Calculated properties

DFT-PBEsol predicts that CsCl-type ScAl has an electronic density of states near the Fermi level (within about 0.2 eV) of 0.398 states/eV per atom, a Fermi-surface average of v_F of 4.522 10⁵ m/s, a G_H of 44.53 GPa, an E_Hill of 113.0 GPa, an elastic constant C11 of 97.86 GPa and an elastic constant C12 of 73.05 GPa. r2SCAN+D4 gives Ga2NSb [#115] (remark: doubtful) an electronic density of states near the Fermi level (within about 0.2 eV) of 0.322 states/eV per atom. DFT-PBEsol predicts that B2 cobalt monoaluminide [#221] (+1.5% uniaxial strain along [111]) has an electronic density of states near the Fermi level (within about 0.2 eV) of 0.432 states/eV per atom, a Fermi-surface average of v_F of 3.173 10⁵ m/s, a total energy per atom referenced to zero strain of 2.707 meV per atom and an axial stress under uniaxial loading (tensile positive) of 5.124 GPa. DFT-PBEsol gives Ge3C [#115] (remark: doubtful) an electronic density of states near the Fermi level (within about 0.2 eV) of 0.104 states/eV per atom. DFT (LDA) gives metallic silver [#12] (-2.4% biaxial strain in the (001) plane) an electronic density of states near the Fermi level (within about 0.2 eV) of 0.253 states/eV per atom, a Fermi-surface average of v_F of 14.53 10⁵ m/s, a total energy per atom referenced to zero strain of 7.507 meV per atom and an average of the two in-plane principal stresses (tension taken as positive) of -3.227 GPa. DFT (r2SCAN) gives BaSb2 [#11] an electronic density of states near the Fermi level (within about 0.2 eV) of 0.096 states/eV per atom. PBE+D3 gives hcp strontium [#194] an electronic density of states near the Fermi level (within about 0.2 eV) of 1.382 states/eV per atom and a Fermi-surface average of v_F of 2.617 10⁵ m/s. WC predicts that PbSi3CGe3 [#160] has an electronic density of states near the Fermi level (within about 0.2 eV) of 0.209 states/eV per atom. DFT-PBE gives MnRuPtCo [#99] (remark: not the ground state) an electronic density of states near the Fermi level (within about 0.2 eV) of 1.098 states/eV per atom, a Fermi-surface average of v_F of 2.694 10⁵ m/s, an electron spin polarization in an energy window around E_F of 10.46 % and a largest local spin magnetic moment μ_spin of 3.393 μB. PW91 gives ZrSiO [#129] an electronic density of states near the Fermi level (within about 0.2 eV) of 0.178 states/eV per atom. revPBE gives WMoN2 [#156] an electronic density of states near the Fermi level (within about 0.2 eV) of 0.356 states/eV per atom. DFT-PBE predicts that Co2NiSi6 [#164] (-1.5% biaxial strain in the (0001) plane) has an electronic density of states near the Fermi level (within about 0.2 eV) of 0.238 states/eV per atom. DFT-PBE predicts that CPb3 [#115] has an electronic density of states near the Fermi level (within about 0.2 eV) of 0.512 states/eV per atom and a Fermi-surface average of v_F of 6.609 10⁵ m/s. DFT (r2SCAN) predicts that HfTaWC [#187] has an electronic density of states near the Fermi level (within about 0.2 eV) of 0.778 states/eV per atom. revPBE predicts that Li3In [#225] has an electronic density of states near the Fermi level (within about 0.2 eV) of 0.411 states/eV per atom, a Fermi-surface average of v_F of 8.364 10⁵ m/s, a G_H of 13.69 GPa, an E_Hill of 34.43 GPa, an elastic constant C11 of 30.58 GPa and an elastic constant C12 of 20.19 GPa. DFT-PBEsol gives GaGeSbSe4 [I-4m2] (at 6 GPa) an electronic density of states near the Fermi level (within about 0.2 eV) of 0.279 states/eV per atom.